aqueous-phase [Zn(NH2OH)(OH)(H2O)4]+ (octahedral, singlet, ligand bound by 1 amine N, protonated at O on N; ligand, in any protonation state: hydroxylamine) was studied in ωB97M-V/SMD//B3LYP-D4 with no outer waters, where its Wiberg bond order of the Zn–N(amine) bond equals 0.14, its WBO(Zn–OH) equals 0.18, its smallest Zn–O(water) Wiberg bond index (WBI) equals 0.09 and its highest Wiberg bond index (WBI) between Zn and a coordinated water molecule equals 0.10.